First-principles data

Si3Ti5 [P63/mcm, No. 193], Cl substituting for Ti in an off-center position, crystallographic position 4d, occupied by Ti in the ideal crystal / RPBE + defect scattering theory (remark: not checked against measurements; only the initial slope, as a whole at.% may add far less) / residual resistivity in the dilute limit (averaged over directions): 121 μΩ cm per at.%
HfO2 [Pca21], F on O's site, on the O site with 3 Hf neighbours at a mean 2.10 Å, net spin 1 μB at charge 0 and 0 μB at charge -1, in a metastable form at charge 0 / HISS (remark: one charge is never the lowest (negative U); such values missed their lab check) / emission width at 0 K (hole capture at charge -1): 0.49 eV
the gas-phase dissociative electron attachment e⁻ + SiH2(OMe2) → SiH2⁻ + Me2O / B2GP-PLYP-D3(BJ)//ωB97X-D3(BJ) (remark: not checked against measurements) / thermochemical threshold energy at 0 K: -0.18 eV
AlHI* → AlI* + H* on Al/Ir-terminated IrAl(110) / rev-vdW-DF2 (remark: this method missed its lab check; a bond is so stretched that an adsorbate may be little more than its pieces) / activation barrier from the adsorbed reactant: 0.12 eV
Mo(NH)Cl2 adsorbed on the Mo/N-terminated (001) surface of β-Mo2N / rev-vdW-DF2 / shortest bond from adsorbate Mo to surface Mo: 2.66 Å / shortest bond from adsorbate Cl to surface Mo: 2.48 Å / shortest bond from adsorbate N to surface Mo: 2.03 Å / longest Mo-Cl bond length within the adsorbate: 2.69 Å / Mo-N bond length within the adsorbate: 1.86 Å / N-H bond length within the adsorbate: 1.02 Å
the reaction O2* → 2 O* on Rh(211) / rev-vdW-DF2 (remark: this method missed its lab check; it probably has a faster way to split) / activation barrier from the adsorbed reactant: 0.23 eV / energy of the transition state relative to the gas-phase reactant: -1.99 eV
a-InGaZnO4 at a low density of 5.24 g/cm³, O atom (bonded to 2 In and 1 Zn at 1.90 to 2.08 Å), defect-free, melt-quenched sample 8 / LAK on r2SCAN geometries (remark: such values missed their lab check; a learned potential made the glass) / quadrupole coupling C_Q of ¹⁷O: 4.37 MHz
bare TiN(100) versus amorphous SiO2 with 4.1 OH per nm², initial uptake of (2,4-dimethylpentadienyl)(ethylcyclopentadienyl)ruthenium after the inhibitor butylphosphonic acid (100 Pa; a full layer wherever it stays), P_prec = 10 Pa / transition-state theory on rev-vdW-DF2//r2SCAN+rVV10 (no better than guessing on published processes) (remark: this method missed its lab check on sticking probabilities; first steps on ideal surfaces, not a film's selectivity; one patch of a glass that a learned potential made; the slab has a lower form; this approach missed its lab check on selectivity; uptake on SiO2 is rough; uptake on TiN(100) may be too low) / log10 of the uptake rate on TiN(100) over that on SiO2 (150 °C): -90.0 / log10 of the uptake rate on TiN(100) over that on SiO2 (350 °C): -60.2
CH2OH* dissociation to CH2* and OH* on the mixed Ni/Si termination of NiSi(010) (b < a < c setting) / RPBE//rev-vdW-DF2 (remark: not checked against measurements) / reaction energy (each species adsorbed separately): -1.41 eV
HCl-mediated Zr–O bond scission in the ZrO2 model cluster Zr(OH)2F-OZr(OH)3 in water, 3 additional explicit water molecules, 1 M preassociated etchant, incoming ligand binds to the metal first / B3LYP-D4/C-PCM (remark: this method missed its lab check; the metal has fewer neighbors than in many solids, so may react far more easily than its film; the metal may hold too few waters; ωB97M-V's barriers on metals are below measured ones; forms with a further bridge, which can be much lower, were left out) / Gibbs energy rise at 25 °C (between the two points that set ωB97M-V's barrier): 51.6 kJ/mol
aqueous cleavage of the Si-O bond of Si(OSiH3)2(CH3)-OSiH3 (a cluster model of a low-k organosilicate) by water (helped by NH4⁺), with 3 extra explicit water molecules and 1 M etchant, via an associative route / PBE0-D3(BJ)/SMD//B3LYP-D4 (remark: this method missed its lab check; in ωB97M-V/SMD it lies below a neighboring minimum, so is no barrier from that side) / Gibbs energy of the second transition state relative to the separated reactants (Si-O breaks and H transfer, 25 °C): 101.3 kJ/mol
the reaction Al(CH3CH(CH2)CH3)2(Me-amd)* → Al(CH3CH(CH2)CH3)(Me-amd)* + CH3CH(CH2)CH3* on Al/Sc-terminated Al3Sc(111), Me-amd: N,N'-dimethylacetamidinate / optB88-vdW//rev-vdW-DF2 (remark: this method puts whole depositions too far uphill) / reaction energy (each species adsorbed separately): -0.25 eV
Si, C–O defect pair (C_{Si}–O_{i}), charge 0, Cs symmetry, local vibrational mode: the 5th highest of 5 / r²SCAN / harmonic wavenumber: 576 cm-1 / harmonic wavenumber (¹³C in place of ¹²C at the defect's C): 559 cm-1
hexagonal BN, As on the B site (AsB) / HSE (remark: a charge may not be stable) / zero phonon line (electron capture at charge +1): 4.66 eV / relaxation energy (electron capture at charge +1): 0.84 eV / mean phonon energy (electron capture at charge +1): 94 meV / lower bound on the Huang Rhys factor (electron capture at charge +1): 9.0 / classical barrier to nonradiative capture (electron capture at charge +1): 4.31 eV / emission peak if radiative (electron capture at charge +1): 3.82 eV
transition state of the gas-phase reaction Hf(CH3O)(MeCp)2(CH3) + Si(OH)(NH2)3 → Hf(OSi(NH2)3)(MeCp)2(CH3) + CH3OH, singlet path; second reactant: a molecular model of a silanol on nitride; surface modeled: silicon nitride / ωB97X-D3(BJ) / Hf-O distance (breaking bond): 2.18 Å / Hf-O Mayer bond order (breaking bond): 0.61 / H-O distance (breaking bond): 1.17 Å / H-O Mayer bond order (breaking bond): 0.44 / Hf-O distance (forming bond): 2.32 Å / Hf-O Mayer bond order (forming bond): 0.49
amorphous Ga-Zn oxide (Ga:Zn = 1:1), O vacancy (charge +1; the missing O was bonded to 2 Ga and 1 Zn; nearest metals Ga at 1.9 Å, Ga at 1.9 Å, Ga at 3.5 Å, Ga at 3.6 Å and Zn at 3.6 Å) / HSE06 on r2SCAN geometries (remark: not checked against measurements; a learned potential made the glass; the structure isn't a minimum in HSE06; this form is never the stable one in HSE06) / standard deviation of the whole ESR pattern from In, Ga and H hyperfine splittings: 66.3 mT / standard deviation of the whole ESR pattern from In, Ga and H hyperfine splittings (without the nucleus that adds most): 22.4 mT / participation ratio of the spin (as a share of a cell of about 160 atoms): 0.039